First-principles data

Q: What does PET-OMat-S (machine-learned potential) give for ordered Mg0.25Hg0.5Zn0.25Te0.75S0.25 (space group Cm)?
A: The bulk modulus K is 39 GPa.

Q: What does r²SCAN give for HfRuP (space group P-62m)?
A: The theoretical density is 11.55 g/cm³, the mean nearest-neighbour distance is 2.526 Å, the unit-cell parameter a is 6.394 Å, the c-axis length is 3.783 Å and the mean Hf-site bond distance (CN = 15) is 2.965 Å.
Experiment gives it a = 6.414, c = 3.753 Å (ordered Fe2P type).